According to HSE06, a N-for-O substitution in wurtzite ZnO (charge +2, spin 1/2, about Cs symmetry, nucleus: Zn with 4 O at 1.92 to 2.00 Å, 2.68 Å from the atom with the most spin) (remark: this charge is never the stable one) has a ⁶⁷Zn quadrupolar coupling constant C_Q of 27.2 MHz, a quadrupole asymmetry parameter of 0.12, a spin density integrated over the atom's Voronoi cell of 0.001 electrons, a site-projected net spin of s character (PAW sphere) of -0.001 electrons, a l = 1 component of the spin population in the atom's PAW sphere of -0.002 electrons and a d contribution to the site's PAW-sphere spin magnetisation of 0.004 electrons.

At the DD-PBE0 on HSE06 geometries level, the Sn-vacancy pair (Sn_Ga–V_Ga) in InGaZnO4 (P2/m, monoclinic) (Ga and Zn ordered in rows, charge -1, spin 1/2, about C1 symmetry, nucleus: Zn with 4 O at 1.91 to 1.98 Å, 2.3 Å from the atom with the most spin) (remark: this charge is never the stable one) shows a ⁶⁷Zn quadrupolar coupling constant C_Q of -9.98 MHz and a spin density integrated over the atom's Voronoi cell of 0.016 electrons.